{"formula": "diamond cubic Si", "case": "point defect In(Si), charge 0, spin 1/2, about Cs symmetry, nucleus: Si with 3 Si at 2.33 to 2.35 Å and 1 In at 2.53 Å, 4.13 Å from the atom with the most spin, mean of 2 alike", "xc": "r2SCAN on HSE06 geometries", "remark": "the cell is far too small for this state", "net spin on the atom (in its Voronoi cell) [electrons]": 0.021}
{"formula": "4H-SiC", "case": "point defect Ti(Si), 4H polytype, charge -1, spin 1/2, on the quasi-cubic site of Si, about C1 symmetry, nucleus: Si with 4 C at 1.84 to 1.90 Å, 3.18 Å from the atom with the most spin, the higher in isotropic coupling's size of 2 such", "xc": "PBEsol on HSE06 geometries", "remark": "not fully relaxed; sensitive to the k-mesh", "net spin on the atom (in its Voronoi cell) [electrons]": 0.023}
{"formula": "monoclinic HfO2", "case": "point defect Mo(Hf), charge -3, spin 1/2, about C1 symmetry, nucleus: Mo with 5 O at 2.04 to 2.27 Å and 1 Hf at 2.74 Å, part of the defect and with the most spin", "xc": "PBEsol on HSE06 geometries", "remark": "this charge is never the stable one", "net spin on the atom (in its Voronoi cell) [electrons]": 0.864}